Simulation summary

Compound & Case & Theory & Remark & log10 of the uptake rate ratio of Cu(111) to SiO2 at 150 °C & log10 of the uptake rate ratio of Cu(111) to SiO2 at 250 °C & log10 of the uptake rate ratio of Cu(111) to SiO2 at 350 °C \\
\hline
bare Cu(111) versus amorphous SiO2 with 4.1 OH per nm² & initial uptake of HfI4 after the inhibitor acetylacetone (enol) (100 Pa; a full layer wherever it stays), precursor at 10 Pa & transition-state theory on optB88-vdW//r2SCAN+rVV10 (no better than guessing on published processes) & r2SCAN+rVV10 missed its lab check on sticking probabilities; first steps on ideal surfaces, not a film's selectivity; one patch of a glass that a learned potential made; the reference surface relaxed to a lower form; the slab has a lower form; this approach missed its lab check on selectivity; uptake on Cu(111) is rough & 0.0 & 0.0 & -0.8 \\